Simulation summary

[r2SCAN+rVV10] Sc3Si4Bi3 (space group P2_1/m, monoclinic): calculated band-gap energy = 0.00 eV
[r2SCAN] Mn2Pd3S6 (space group Pmma, orthorhombic): calculated band-gap energy = 0.00 eV
[r2SCAN] Mn8Si (space group Cmcm, orthorhombic): calculated band-gap energy = 0.00 eV
[r2SCAN] LaCr3Sn (space group Pmma, orthorhombic): calculated band-gap energy = 0.00 eV
[r2SCAN+U] MnRhO3 (space group P6_3/mmc, hexagonal): calculated band-gap energy = 0.83 eV
[r2SCAN+U+rVV10] CoSbF6 (space group R3): calculated band-gap energy = 2.22 eV
[r2SCAN+U] Cs3Fe3Ru4O16 (space group P-43m, cubic): calculated band-gap energy = 1.20 eV
[r2SCAN] NaV3O5 (space group Cmcm, orthorhombic): calculated band-gap energy = 0.47 eV
[r2SCANh] CsInSiO4 (space group R-3, rhombohedral): calculated band-gap energy = 4.40 eV
[r2SCAN] ScTiO3 (space group R-3, rhombohedral): calculated band-gap energy = 0.19 eV
[HSE06] SbBr2Cl9 (space group P-1): calculated band-gap energy = 2.93 eV
[r2SCAN] Ti2TaVN6 (space group Cmcm, orthorhombic): calculated band-gap energy = 0.00 eV